Simulation summary

the first intermediate in the aqueous cleavage of the Mo-O bond of MoO2(OH)-OMoO2OH (a cluster model of MoO3) by HF2⁻, 2 further explicit waters, etchant at 1 mol/L, a path on which the metal first binds the new group; at this point: with the bond whole and a new group other than water on the metal | B3LYP-D4/C-PCM | distance between the central Mo and the leaving O 1.911 angstrom | interatomic distance between Mo and F in the new bond 1.931 angstrom | angle between the newly formed bond and the leaving-group bond 151 deg